Computed values

When ZrTi2C (C2/m) is calculated with DFT-r2SCAN, the electronic DOS in a window of about ±0.4 eV centered on the Fermi energy is 0.856 states/eV per atom and the Γ-point frequency of the computational cell's topmost phonon branch is 619.6 cm-1.
When Y₂ZrN₃ (C2/m, No. 12) is calculated with HSEsol, the electronic DOS in a window of about ±0.4 eV centered on the Fermi energy is 0.160 states/eV per atom.
When Ca₃MnCuO₅ (Imm2, No. 44) is calculated with AM05, the electronic DOS in a window of about ±0.4 eV centered on the Fermi energy is 0.193 states/eV per atom, the spin polarization near the Fermi level is -18.46 % and the largest local magnetic moment (spin contribution) is 3.050 μ_B.
When Sc₄HfZrIn₂ (I4/mmm, No. 139) is calculated with DFT (LDA), the electronic DOS in a window of about ±0.4 eV centered on the Fermi energy is 0.956 states/eV per atom and the E_mix (ref. Sc₂ZrIn and Sc₂HfIn, both P4/mmm) is 1.926 meV/atom.
When TiCrMo (Imma, No. 74) is calculated with DFT (LDA), the electronic DOS in a window of about ±0.4 eV centered on the Fermi energy is 0.717 states/eV per atom and the E_mix (ref. TiCr₂ and TiMo₂, both Fd3̄m) is 31.97 meV/atom.
When ZrMoS4 (Pmmn) is calculated with DFT (LDA), the electronic DOS in a window of about ±0.4 eV centered on the Fermi energy is 0.596 states/eV per atom.
We ran DFT-HSE06 on Y₆NiPdAg₄ (C2/m, No. 12) and found that its electronic DOS in a window of about ±0.4 eV centered on the Fermi energy is 0.562 states/eV per atom.
When CdSc₂In (C2/m, No. 12) is calculated with AM05, the electronic DOS in a window of about ±0.4 eV centered on the Fermi energy is 0.802 states/eV per atom.
When delta-TiCu is calculated with DFT-PBEsol, the electronic DOS in a window of about ±0.4 eV centered on the Fermi energy is 1.132 states/eV per atom and the Γ-point frequency of the computational cell's topmost phonon branch is 296.4 cm-1.
We ran DFT-r2SCAN on AgSb2F12 (P-1) and found that its electronic DOS in a window of about ±0.4 eV centered on the Fermi energy is 0.209 states/eV per atom.
We ran WC on Pd₃Al (P4/mbm, No. 127) and found that its electronic DOS in a window of about ±0.4 eV centered on the Fermi energy is 0.603 states/eV per atom.
We ran BEEF-vdW on ScZn2 (P-62m) and found that its electronic DOS in a window of about ±0.4 eV centered on the Fermi energy is 0.594 states/eV per atom and its relative energy vs. the P6/mmm polymorph is 16.47 meV/atom.
When TaNbPt2 (C2/m) is calculated with DFT-HSE06, the electronic DOS in a window of about ±0.4 eV centered on the Fermi energy is 0.608 states/eV per atom, the Hill shear modulus is 110.9 GPa, the E_VRH is 291.3 GPa, the Γ-point frequency of the computational cell's topmost phonon branch is 231.8 cm-1, the E_mix (ref. NbPt and TaPt, both Pmma) is -7.777 meV/atom and the ν_H is 0.313.
We ran rVV10 on Hf₄S₃Se₃Te₂ (P3m1, No. 156) and found that its electronic DOS in a window of about ±0.4 eV centered on the Fermi energy is 0.249 states/eV per atom.
We ran DFT-PBEsol on ordered HfSi₀.₇₅Ge₀.₂₅ (Pm, No. 6) and found that its electronic DOS in a window of about ±0.4 eV centered on the Fermi energy is 0.270 states/eV per atom, its Hill shear modulus is 95.85 GPa, its E_VRH is 238.4 GPa, its Γ-point frequency of the computational cell's topmost phonon branch is 411.0 cm-1, its E_mix (ref. HfSi and HfGe, both Pnma) is 4.394 meV/atom and its ν_H is 0.244.
When Mg₂Au₂AlGa (P4̄m2, No. 115) is calculated with BEEF-vdW, the electronic DOS in a window of about ±0.4 eV centered on the Fermi energy is 0.394 states/eV per atom, the Γ-point frequency of the computational cell's topmost phonon branch is 252.8 cm-1 and the E_mix (ref. MgAuGa and MgAuAl, both F4̄3m) is -1.643 meV/atom.
When CrMo2Ir6Zn3 (Cmmm) is calculated with PBEsol+SOC, the electronic DOS in a window of about ±0.4 eV centered on the Fermi energy is 0.617 states/eV per atom.
We ran DFT (LDA) on Zr6Ta3Ir2Rh (Cmmm) (+1.5% biaxial strain in the (100) plane) and found that its electronic DOS in a window of about ±0.4 eV centered on the Fermi energy is 0.906 states/eV per atom.
When Sc₄Zr₂ZnGaC₂ (I4/mmm, No. 139) is calculated with r²SCAN+SOC, the electronic DOS in a window of about ±0.4 eV centered on the Fermi energy is 0.344 states/eV per atom.
We ran rVV10 on ordered GeS₀.₅Se₁.₅ (P1̄, No. 2) (fixed Hf₂SSe₃ cell) and found that its electronic DOS in a window of about ±0.4 eV centered on the Fermi energy is 0.612 states/eV per atom.
When Pd₂Ni₄ZnCd₅ (I4/mmm, No. 139) (at 1.5 GPa) is calculated with HSE12s, the electronic DOS in a window of about ±0.4 eV centered on the Fermi energy is 0.278 states/eV per atom.
We ran DFT-HSE06 on Rh₃Cu₆InSn₂ (C2/m, No. 12) (sheared by +1.5% between the [010] and [100] axes) and found that its electronic DOS in a window of about ±0.4 eV centered on the Fermi energy is 0.324 states/eV per atom, its strain-induced change in total energy is 0.597 meV/atom and its shear stress σ_s is 0.881 GPa.
When BaSr₃Pt₄Ni₄ (Pmm2, No. 25) is calculated with DFT (LDA), the electronic DOS in a window of about ±0.4 eV centered on the Fermi energy is 0.684 states/eV per atom.
We ran DFT-PBEsol on TiN and found that its electronic DOS in a window of about ±0.4 eV centered on the Fermi energy is 0.405 states/eV per atom and its Γ-point frequency of the computational cell's topmost phonon branch is 561.9 cm-1.